Calculated properties

r2SCAN, harmonic gives Ruddlesden-Popper Sr2TiO4 (I4/mmm) an ω_max(Γ) with LO-TO splitting of 727 cm^-1.
DFT-PBEsol predicts that AlTi4N3 MAX phase (remark: the same as without the splitting, since it is a metal in PBEsol) has an ω_max(Γ) with LO-TO splitting of 621 cm^-1.
SCAN gives rocksalt niobium(IV) carbide (remark: the same as without the splitting, since it is a metal in SCAN) an ω_max(Γ) with LO-TO splitting of 520 cm^-1.
DFT (LDA) gives rock-salt EuS (Fm-3m) (remark: the same as without the splitting, since it is a metal in LDA) an ω_max(Γ) with LO-TO splitting of 236 cm^-1. Experiment gives EuS (Fm-3m) a zone-centre LO phonon of 266.5 cm⁻¹ (cubic, IR measurement).
DFT-PBEsol predicts that TbMnO3 (Pnma) has an ω_max(Γ) with LO-TO splitting of 675 cm^-1.
B3LYP predicts that orthorhombic potassium tetrathioantimonate has an ω_max(Γ) with LO-TO splitting of 381 cm^-1.
revTPSS predicts that V2GeC MAX phase (remark: the same as without the splitting, since it is a metal in revTPSS) has an ω_max(Γ) with LO-TO splitting of 697 cm^-1.
DFT-HSE06 gives rhombohedral Sc3CrO6 (R-3, #148) an ω_max(Γ) with LO-TO splitting of 750 cm^-1.
DFT-r2SCAN predicts that tetragonal AGS has an ω_max(Γ) with LO-TO splitting of 390 cm^-1.
PBE+D3 gives rock-salt NaF (Fm-3m) an ω_max(Γ) with LO-TO splitting of 409 cm^-1 and an ω_LO(Γ) of 409 cm^-1. In experiments on NaF (Fm-3m), the zone-centre LO phonon is 418 cm⁻¹ (cubic).
RPBE gives β-silver(I) molybdate an ω_max(Γ) with LO-TO splitting of 829 cm^-1.
B3LYP gives rocksalt barium monoselenide (Fm-3m, #225) an ω_max(Γ) with LO-TO splitting of 167 cm^-1 and an ω_LO(Γ) of 167 cm^-1. As measured, it has a zone-centre LO phonon of 156 cm⁻¹.
DFT-PBEsol predicts that anatase titania (I4_1/amd, #141) has an ω_max(Γ) with LO-TO splitting of 841 cm^-1.
r2SCAN+D4 predicts that ferroelectric sodium nitrite has an ω_max(Γ) with LO-TO splitting of 1387 cm^-1.
r2SCANh predicts that scheelite-type BaWO4 (I41/a) has an ω_max(Γ) with LO-TO splitting of 955 cm^-1.
DFT-HSE06 predicts that ceria (CeO2) (Fm-3m) has an ω_max(Γ) with LO-TO splitting of 587 cm^-1 and an ω_LO(Γ) of 587 cm^-1. Experiment gives it a zone-centre LO phonon of 597 cm⁻¹ (F1u mode).
r2SCAN0 predicts that alpha′-gallium sesquisulfide (Cc, #9) has an ω_max(Γ) with LO-TO splitting of 450 cm^-1. Measurements on Ga2S3 (γ, F-43m) find a zone-centre LO phonon of 10.8 THz (298 K, infrared reflectivity).
r2SCANh gives covellite CuS (P63/mmc) (remark: the same as without the splitting, since it is a metal in r²SCANh) an ω_max(Γ) with LO-TO splitting of 485 cm^-1.
r2SCAN+rVV10 predicts that bismoclite (bismuthyl chloride) has an ω_max(Γ) with LO-TO splitting of 542 cm^-1.
HSE06+D3 predicts that Ta4AlC3 (P63/mmc) (remark: the same as without the splitting, since it is a metal in HSE06+D3) has an ω_max(Γ) with LO-TO splitting of 727 cm^-1.
DFT-PBEsol predicts that olivine-type lithium nickel phosphate has an ω_max(Γ) with LO-TO splitting of 1121 cm^-1.
DFT-r2SCAN predicts that monoclinic potassium hexafluoroyttrate has an ω_max(Γ) with LO-TO splitting of 472 cm^-1.
revPBE gives tetragonal ZrSiS (zirconium silicon sulfide) (P4/nmm, #129) (remark: the same as without the splitting, since it is a metal in revPBE) an ω_max(Γ) with LO-TO splitting of 336 cm^-1.
PBE0 gives cubic spinel zinc gallium oxide an ω_max(Γ) with LO-TO splitting of 718 cm^-1.